Q: What does GGA-PBEsol give for Lu2ScInN (space group P4/mmm) (on the lattice of Y2ScInN)?
A: The bulk modulus B0 is 82 GPa.

Q: What does r²SCAN give for Ti2Te (space group P63/mmc)?
A: The bulk modulus B0 is 98 GPa.

Task: estimate the MACE-MPA-0 (machine-learned potential) result for HgCd₆Te₇ (space group R3m, No. 160).
Answer: bulk modulus B0 33 GPa

Task: estimate the r²SCAN result for RaSnF6 (space group R-3).
Answer: bulk modulus B0 41 GPa